HSE06 hybrid DFT predicts that In4GeTe4 (space group P-3m1) has a calculated VBM–CBM gap of 0.00 eV.

DFT (PBEsol) gives Ti4Pt2C2N (space group P-3m1, no. 164) a crystallographic density D_x of 9.82 g/cm3, an energy relative to competing phases of 95 meV atom⁻¹ and a N(E_F) of 0.56 per eV per atom.

r2SCAN meta-GGA gives HfFe6Ga6 (space group Immm, no. 71) a shear modulus G of 77 GPa and a Young's modulus of elasticity of 195 GPa.

HSE06 hybrid DFT gives LaYCu6Ga4Rh4O24 (space group Fd-3) a calculated VBM–CBM gap of 1.20 eV.

r2SCAN meta-GGA gives the (0001) facet of CaHf2ZrN4 (space group R-3m, no. 166) a surface energy γ of 1.73 J m⁻².

r2SCAN meta-GGA gives TiTa4N3 (space group R-3m, no. 166) a crystallographic density D_x of 13.63 g/cm3, an energy relative to competing phases of 84 meV atom⁻¹, an atomisation energy per atom of 7.54 eV atom⁻¹ and a N(E_F) of 0.48 per eV per atom.

the study of doping limits (r2SCAN, against HSE06's band edges) gives LiNbO3-type ZnTiO3 (space group R3c, no. 161) a CBM energy minus n-type Fermi-level pinning energy of 0.91 eV and a p-type pinning level E_pin − E_VBM of 2.04 eV.

r2SCAN+rVV10 predicts that BeSnP2 (space group Pna21) has an E_form of -0.29 eV atom⁻¹.

r2SCAN meta-GGA gives perovskite YGaO3 a shear modulus G of 94 GPa and a Young's modulus of elasticity of 245 GPa.

r2SCAN+rVV10 predicts that LiMg7Hg7MoSe8S8 (space group Pm) has a shear modulus G of 11 GPa and a Young's modulus of elasticity of 32 GPa.

r2SCAN meta-GGA predicts that BiAsO3 (space group P212121, no. 19) has a shear modulus G of 28 GPa and a Young's modulus of elasticity of 69 GPa.

r2SCAN meta-GGA predicts that Lu2CoRuGa2 (space group Pmc21, no. 26) has an E_form of -0.53 eV atom⁻¹.